Computed values

At the r2SCAN meta-GGA level, BeMg₃SeTeS₂ (No. 8) (uniaxial ε_[010] = +1.6%, ε⊥ = 0) (remark: without LO-TO splitting) shows a top zone-centre optical mode of 479 cm^-1.